DFT results

Q: What does GGA-PBEsol give for the Mo-Ag compound MoAg (Cmmm, No. 65)?
A: The formation enthalpy is 0.5 eV/atom.